NiZnAl2 (P21/m), (100) surface, 6.2 Å film by BLYP → electronic DOS in a window of about ±0.2 eV centered on the Fermi energy 0.458 states/eV per atom
Y2C, (11-20) film, about 7 Å thick by DFT (PBEsol) → electronic DOS in a window of about ±0.2 eV centered on the Fermi energy 0.915 states/eV per atom
TaWO4 (Cmmm), (100) surface, 7.0 Å film by DFT (PBE) (remark: doubtful) → electronic DOS in a window of about ±0.2 eV centered on the Fermi energy 0.648 states/eV per atom
IrAl3 (R-3m) by r2SCAN+rVV10 → electronic DOS in a window of about ±0.2 eV centered on the Fermi energy 0.371 states/eV per atom
pyrite-type PdSe₂, (110) slab, 6.6 Å thin film by DFT (PBE) → electronic DOS in a window of about ±0.2 eV centered on the Fermi energy 0.615 states/eV per atom
MoSi₂Ti (#31), (100) slab, 4.0 Å thin film by r2SCAN meta-GGA → electronic DOS in a window of about ±0.2 eV centered on the Fermi energy 0.768 states/eV per atom
GeSiV (#22), (110) slab, 8.2 Å thin film by DFT (PBEsol) → electronic DOS in a window of about ±0.2 eV centered on the Fermi energy 0.829 states/eV per atom
Fe₂Ni₃ (#12), (100) slab, 7.1 Å thin film by DFT-LDA → electronic DOS in a window of about ±0.2 eV centered on the Fermi energy 1.079 states/eV per atom, near-E_F spin polarization -65.89 %, largest local magnetic moment (spin contribution) 3.019 μ_B